Simulation summary

zinc-blende CdTe [F-43m], interstitial H next to interstitial H, charge 0, D2d symmetry, local vibrational mode: the 5th highest of 5, a hindered rotation of H2, far from harmonic, degenerate by r2SCAN => mode kinetic energy fraction on the second of the defect's two H atoms 0.62, kinetic energy distribution (KED) fraction for one of the two H atoms in the defect 0.17, angle between ⟨110⟩ and the displacement of the other of the two H atoms in the defect 4 degrees
AlN, substitutional B on the Al site adjacent to the N self-interstitial, charge +3, Cs symmetry, local vibrational mode: the 5th highest of 5, mostly of atoms other than the defect's N and B, in a phonon gap by r2SCAN (remark: the structure may be metastable in r2SCAN) => mode kinetic energy fraction on N at 1.45 Å from the defect B atom (higher value of 2 such neighbors) 0.16, KE(N)/KE(mode) for N at 1.45 Å from defect B (lower ratio of 2 such atoms) 0.12, normalised kinetic energy distribution (KED) weight of the Al atom contributing more to the mode out of 2 nearby 0.10, fractional contribution to the kinetic energy of the mode from one nitrogen atom located 1.35 Å from the defect nitrogen 0.09, fraction of the mode's kinetic energy localized on the defect's B atom 0.07, modal KE fraction (nearby Al, lower value of 2) 0.06
wurtzite GaN [P63mc], B on Ga's site, charge +1, C3v symmetry, local vibrational mode: the 2nd highest of 6, mostly of atoms other than the defect's B by r2SCAN => normalized kinetic energy distribution (KED) weight in the mode for a neighboring N atom 1.54 Å away from the defect's B 0.32, mode kinetic energy fraction on N at 1.53 Å from the defect B atom (higher value of 2 such neighbors) 0.31, KE(N)/KE(mode) for N at 1.53 Å from defect B (lower ratio of 2 such atoms) 0.30
monoclinic HfO2 [P21/c], La on Hf's site next to interstitial H, charge 0, C1 symmetry, local vibrational mode: the 2nd highest of 2, a bend or wag of H across its bond to O by r2SCAN => fraction of the mode's kinetic energy localized on the defect's H atom 0.88, normalized kinetic energy distribution (KED) weight in the mode for a neighboring O atom 0.98 Å away from the defect's H 0.06
ZnO, substitutional Cu on the Zn site adjacent to a Li interstitial, charge 0, Cs symmetry, local vibrational mode: the 5th highest of 7, mainly a stretch of O-Li, in a phonon gap by r2SCAN => normalized kinetic energy distribution (KED) weight in the mode for a neighboring O atom 2.13 Å away from the defect's Li 0.25, fraction of the mode's kinetic energy localized on the defect's Li atom 0.14, normalized kinetic energy distribution (KED) weight in the mode for a neighboring O atom 1.96 Å away from the defect's Li 0.12, fraction of the mode's kinetic energy on a nearby O atom 0.08, mode kinetic energy fraction on O at 1.85 Å from the defect Li atom (higher value of 2 such neighbors) 0.06, KE(O)/KE(mode) for O at 1.85 Å from defect Li (lower ratio of 2 such atoms) 0.05
zinc-blende AlAs [F-43m], C on As's site next to Te on As's site, charge 0, Cs symmetry, local vibrational mode: the 2nd highest of 13 found about its light atoms by r2SCAN (remark: further local modes may be missing) => fraction of the mode's kinetic energy localized on the defect's C atom 0.83, mode kinetic energy fraction on Al at 2.03 Å from the defect C atom (higher value of 2 such neighbors) 0.08, KE(Al)/KE(mode) for Al at 2.03 Å from defect C (lower ratio of 2 such atoms) 0.07, vibration angle of the defect's C atom from a ⟨110⟩ direction 1 degrees
cubic Y₂O₃, substitutional Al on the Y site adjacent to an O-site vacancy, charge +2, C1 symmetry, local vibrational mode: the highest of 3 by r2SCAN (remark: the structure may be metastable in r2SCAN) => fraction of the mode's kinetic energy localized on the defect's Al atom 0.34, normalized kinetic energy distribution (KED) weight in the mode for a neighboring O atom 1.82 Å away from the defect's Al 0.25, normalized kinetic energy distribution (KED) weight in the mode for a neighboring O atom 1.86 Å away from the defect's Al 0.07, mode kinetic energy fraction on O at 1.83 Å from the defect Al atom (higher value of 2 such neighbors) 0.05, KE(O)/KE(mode) for O at 1.83 Å from defect Al (lower ratio of 2 such atoms) 0.03, fraction of the mode's kinetic energy on a nearby O atom 0.03
rhombohedral perovskite AlLaO₃, substitutional N on the O site adjacent to a La-site vacancy, charge +1, C1 symmetry, local vibrational mode: the highest of 2 found about its light atoms by r2SCAN => fraction of the mode's kinetic energy localized on the defect's N atom 0.60, normalized kinetic energy distribution (KED) weight in the mode for a neighboring O atom 1.37 Å away from the defect's N 0.26, normalized kinetic energy distribution (KED) weight in the mode for a neighboring O atom 1.40 Å away from the defect's N 0.14, vibration angle of the defect's N atom with respect to the c-axis 88 degrees
alpha-Al2O3 [R-3c], C on Al's site next to a vacancy of Al, charge +3, C3 symmetry, local vibrational mode: the highest of 2, 2-fold degenerate by r2SCAN (remark: the ground state's spin is unsure) => fraction of the mode's kinetic energy localized on the defect's C atom 0.74, fractional contribution to the mode's kinetic energy from the largest contributor of 3 oxygen atoms 1.29 Å from the defect's carbon 0.08, kinetic energy distribution (KED) fraction for the 2nd most contributing of 3 O atoms located 1.29 Å from the defect C 0.08, proportion of the vibrational mode's kinetic energy carried by an O neighbour 1.29 Å away from the C of the defect (3rd greatest share of 3 such neighbours) 0.08
cubic BAs [F-43m], interstitial H, charge -1, C3v symmetry, local vibrational mode: the 4th highest of 4, mostly of atoms other than the defect's H, in a phonon gap by r2SCAN => kinetic energy fraction of the mode localized on a B neighbor at 1.20 Å from the defect H 0.83, fraction of the mode's kinetic energy localized on the defect's H atom 0.05
zinc-blende InP [F-43m], C on P's site next to Si on In's site, charge 0, C3v symmetry, local vibrational mode: the 6th highest of 6 found about its light atoms, 2-fold degenerate, in a phonon gap by r2SCAN (remark: further local modes may be missing) => fraction of the mode's kinetic energy localized on the defect's Si atom 0.28, fraction of the mode's kinetic energy on a P atom 2.37 Å from the defect's Si atom (largest fraction among 3 such atoms) 0.16, 2nd largest fractional contribution to the mode kinetic energy among the 3 P neighbours 2.37 Å away from the Si of the defect 0.15, mode KE fraction on one P at 2.37 Å from defect Si (3rd highest of 3 values) 0.14
4H-SiC, Si antisite on the C site adjacent to a Si antisite on the C site, 4H polytype, charge 0, Cs symmetry, local vibrational mode: the 5th highest of 5, in a phonon gap by r2SCAN => normalised kinetic energy distribution (KED) weight of the Si atom contributing more to the mode out of 2 nearby 0.24, modal KE fraction (nearby Si, lower value of 2) 0.16, fraction of the mode's kinetic energy on one Si atom 2.15 Å from the defect Si atom 0.15, fraction of the mode's kinetic energy localized on the defect's Si atom 0.15, fraction of the mode's kinetic energy on one Si atom 2.14 Å from the defect Si (larger fraction of 2 such atoms) 0.07, fractional contribution to the mode kinetic energy from the lesser contributor of 2 silicon atoms 2.14 Å from the defect's silicon 0.06
molybdenite (MoS₂) [P6₃/mmc], substitutional Cl on the S site adjacent to substitutional N on the S site, 2H polytype, at the measured lattice, charge -1, Cs symmetry, local vibrational mode: the 3rd highest of 4 by r2SCAN => fraction of the mode's kinetic energy localized on the defect's N atom 0.85, greater of the fractional contributions to the mode kinetic energy from the 2 Mo neighbours 2.00 Å away from the N of the defect 0.04, fraction of the mode's kinetic energy on a Mo atom 2.00 Å from the defect's N atom (smaller fraction of 2 such atoms) 0.04, kinetic energy fraction of the mode localized on a Mo neighbor at 1.96 Å from the defect N 0.03, fraction of the mode's kinetic energy on a nearby Cl atom 0.03, vibration angle of the defect's N atom with respect to the c-axis 6 degrees
GaSb, substitutional Zn on the Ga site adjacent to a H interstitial, charge 0, C3v symmetry, local vibrational mode: the 2nd highest of 2, a bend or wag of H across its bonds to Sb and Zn, 2-fold degenerate by r2SCAN (remark: less sure, as it changed much with one k-point) => fraction of the mode's kinetic energy localized on the defect's H atom 0.81, kinetic energy fraction of the mode localized on a Sb neighbor at 1.73 Å from the defect H 0.03, kinetic energy fraction of the mode localized on a Zn neighbor at 1.79 Å from the defect H 0.03
alpha-SnO [P4/nmm], In on Sn's site next to N on O's site, charge -1, Cs symmetry, local vibrational mode: the 2nd highest of 2, mainly a stretch of Sn-N by r2SCAN (remark: may lie within the host's longitudinal optical band) => fraction of the mode's kinetic energy localized on the defect's N atom 0.67, vibration angle of the defect's N atom with respect to the c-axis 67 degrees
hexagonal La2O3 [P-3m1], N on O's site next to Si on La's site, charge +3, at a 4-fold site of O, C1 symmetry, local vibrational mode: the 3rd highest of 5, mainly a stretch of O-Si by r2SCAN => normalized kinetic energy distribution (KED) weight in the mode for a neighboring O atom 1.65 Å away from the defect's Si 0.62, fraction of the mode's kinetic energy localized on the defect's Si atom 0.36, vibration angle of the defect's Si atom with respect to the c-axis 22 degrees
tungstenite (WS₂) [P6₃/mmc], substitutional N on the S site adjacent to a S-site vacancy, 2H polytype, at the measured lattice, charge +1, C3v symmetry, local vibrational mode: the highest of 2, 2-fold degenerate by r2SCAN => fraction of the mode's kinetic energy localized on the defect's N atom 0.96
Si, Sn substitutional adjacent to a C interstitial, charge -1, Cs symmetry, local vibrational mode: the 3rd highest of 4 found about its light atoms, mostly of atoms other than the defect's C by r2SCAN (remark: the defect has a further local mode, which wasn't calculated; less sure, as it changed much in a smaller cell) => kinetic energy fraction of the mode localized on a Si neighbor at 1.76 Å from the defect C 0.23, normalised kinetic energy distribution (KED) weight of the Si atom contributing more to the mode out of 2 nearby 0.14, modal KE fraction (nearby Si, lower value of 2) 0.10, greater of the fractional contributions to the mode kinetic energy from the 2 Si neighbours 1.79 Å away from the C of the defect 0.04, fraction of the mode's kinetic energy on a Si atom 1.79 Å from the defect's C atom (smaller fraction of 2 such atoms) 0.04
bixbyite In₂O₃ [Ia-3], substitutional Mo on the In site adjacent to the O self-interstitial, charge 0, C1 symmetry, local vibrational mode: the 6th highest of 6, mostly of atoms other than the defect's O, in a phonon gap by r2SCAN => kinetic energy fraction of the mode localized on a Mo neighbor at 1.82 Å from the defect O 0.18, fractional contribution to the kinetic energy of the mode from one oxygen atom located 2.65 Å from the defect oxygen 0.17, normalised kinetic energy distribution (KED) weight of the In atom contributing more to the mode out of 2 nearby 0.09, modal KE fraction (nearby In, lower value of 2) 0.06
zinc-blende GaAs [F-43m], O on As's site next to Si on Ga's site, charge 0, Cs symmetry, local vibrational mode: the 2nd highest of 4, an asymmetric As-Si-As stretch by r2SCAN => fraction of the mode's kinetic energy localized on the defect's Si atom 0.82, mode kinetic energy fraction on As at 2.38 Å from the defect Si atom (higher value of 2 such neighbors) 0.06, KE(As)/KE(mode) for As at 2.38 Å from defect Si (lower ratio of 2 such atoms) 0.06, fraction of the mode's kinetic energy localized on the defect's O atom 0.04, vibration angle of the defect's Si atom from a ⟨110⟩ direction 0 degrees
cubic Sc₂O₃, substitutional Al on the Sc site adjacent to a Sc-site vacancy, charge 0, C1 symmetry, local vibrational mode: the highest of 2 found about its light atoms, mainly a stretch of O-O by r2SCAN => fraction of the mode's kinetic energy localized on the defect's O atom 0.50, fractional contribution to the kinetic energy of the mode from one oxygen atom located 1.33 Å from the defect oxygen 0.50, vibration angle of the defect's O atom from a ⟨110⟩ direction 4 degrees
α-quartz GeO2 [P3121], vacancy of Ge next to interstitial H, charge 0, C1 symmetry, local vibrational mode: the highest of 4, mainly a stretch of O-H by r2SCAN => fraction of the mode's kinetic energy localized on the defect's H atom 0.94, normalized kinetic energy distribution (KED) weight in the mode for a neighboring O atom 0.97 Å away from the defect's H 0.06, vibration angle of the defect's H atom with respect to the c-axis 87 degrees
zinc-blende GaP [F-43m], O on P's site next to O on P's site, charge +2, C2v symmetry, local vibrational mode: the 2nd highest of 6 found about its light atoms, shared by the defect's O and O by r2SCAN => mode kinetic energy fraction on the second of the defect's two O atoms 0.37, kinetic energy distribution (KED) fraction for one of the two O atoms in the defect 0.37, kinetic energy fraction of the mode localized on a Ga neighbor at 1.99 Å from the defect O 0.02, angle between ⟨110⟩ and the displacement of the other of the two O atoms in the defect 0 degrees
tetragonal rutile SnO₂, substitutional Si on the Sn site, charge 0, D2h symmetry, local vibrational mode: the 3rd highest of 3, in a phonon gap by r2SCAN (remark: may lie within the host's longitudinal optical band) => fraction of the mode's kinetic energy localized on the defect's Si atom 0.40, mode kinetic energy fraction on O at 1.88 Å from the defect Si atom (higher value of 2 such neighbors) 0.07, KE(O)/KE(mode) for O at 1.88 Å from defect Si (lower ratio of 2 such atoms) 0.07, fractional contribution to the mode's kinetic energy from the largest contributor of 4 oxygen atoms 1.85 Å from the defect's silicon 0.04, kinetic energy distribution (KED) fraction for the 2nd most contributing of 4 O atoms located 1.85 Å from the defect Si 0.04, proportion of the vibrational mode's kinetic energy carried by an O neighbour 1.85 Å away from the Si of the defect (3rd greatest share of 4 such neighbours) 0.04